First-principles data

compound, symmetry, theory, result
CuTeSeCl, P21/c, HSE06 hybrid DFT, computed least direct gap 1.88 eV; computed band gap with spin-orbit coupling 1.70 eV; computed least direct gap with spin-orbit coupling 1.85 eV
Rb4Tl3AgCl8, R-3m, r²SCAN+rVV10, energy above hull 54 meV/atom; cohesive energy 3.13 eV/atom; density 4.39 g/cm³; formation energy with spin-orbit coupling -1.597 eV/atom
Sc4TiSb5, I4/mmm, r2SCAN meta-GGA, "sizes of spin moments (with spin-orbit coupling, Ti) 0.60 μB"
NaCeTi2O6, Pmn21, r²SCAN+U, energy above hull 0.0 meV/atom; density 5.17 g/cm³
GdAl22O34, P-1, r²SCAN shifted to the HSE06 gap, refractive index at 589 nm (at 19° from c) 1.67; refractive index at 589 nm (at 32° from b) 1.67; refractive index at 589 nm (at 30° from a) 1.75
Ca2MnTiO6, P21/c, r²SCAN+U, bulk over shear modulus 1.70; longitudinal sound speed 8.96 km/s; transverse sound speed 5.15 km/s; mean sound speed 5.72 km/s; Debye temperature 772 K; minimum lattice thermal conductivity 2.2 W/(m K)
Ni3Zn2P, R-3m, r2SCAN meta-GGA, resistivity times mean free path along worst axis 15.7 ×10⁻¹⁶ Ω m²
TiPdP, P-62m, r2SCAN meta-GGA, mean interband ε2 from 800 to 2500 nm 25